LAK on r²SCAN geometries gives a Zn atom (bonded to 5 O; 2.25 Å from the defect) at interstitial H (charge +1; as a hydroxyl; nearest metals Zn at 2.2 Å, Ga at 2.3 Å, In at 2.4 Å, In at 2.6 Å and Zn at 2.7 Å) in amorphous-phase InGaZnO4 (remark: such values missed their lab check; a learned potential made the glass; the sign means little, as η is near 1) a ⁶⁷Zn quadrupolar coupling constant C_Q of 21.9 MHz.